{"compound": "Pd6AuPt", "space_group": "P4/mmm", "method": "HSE06", "calculated bandgap energy [eV]": 0.00}
{"compound": "Y2ZrIr3", "space_group": "P4/mmm", "system": "+2% biaxial strain in the (001) plane", "method": "v2-sregTM", "calculated bandgap energy [eV]": 0.00}
{"compound": "rhombohedral sodium indate", "space_group": "#166", "system": "-0.8% uniaxial strain parallel to [1-100]", "method": "PBEsol", "calculated bandgap energy [eV]": 1.99, "expt.": "unstrained NaInO2 (R-3m): band gap 3.9 eV (powder)"}
{"compound": "monoclinic NiN4H6O4", "space_group": "#12", "system": "at p = 6 GPa", "method": "revPBE0", "calculated bandgap energy [eV]": 4.01}
{"compound": "cubic Mg6BiSbN", "space_group": "#216", "system": "(001) plane strained biaxially by +3%", "method": "HSE06", "calculated bandgap energy [eV]": 0.00}
{"compound": "tetragonal Nb3Se2", "space_group": "#139", "system": "(001) plane strained biaxially by +1%", "method": "rev-vdW-DF2", "calculated bandgap energy [eV]": 0.00}
{"compound": "hexagonal W3Co2Al3", "space_group": "#189", "method": "HSE06", "calculated bandgap energy [eV]": 0.00}
{"compound": "trigonal Fe3Pt2Ni", "space_group": "#156", "method": "HSE06", "calculated bandgap energy [eV]": 0.00}
{"compound": "orthorhombic BeCd3Se2Te2", "space_group": "#25", "system": "lattice fixed to that of BeHg3Se2Te2", "method": "r²SCAN", "calculated bandgap energy [eV]": 1.08}
{"compound": "monoclinic Ba4PtSeI2", "space_group": "#10", "method": "HSE06", "calculated bandgap energy [eV]": 0.00}
{"compound": "C9H9ClO3", "space_group": "P21", "method": "HSE06+D3(BJ)", "calculated bandgap energy [eV]": 4.33}
{"compound": "orthorhombic germyl chloride", "space_group": "#36", "system": "at p = 1 GPa", "method": "LDA", "calculated bandgap energy [eV]": 4.29}